With mTASK, we obtain for monoclinic tantalum(IV) selenide (TaSe2) (space group Cm) a density of states within about 0.4 eV of the Fermi energy of 0.496 states/eV per atom.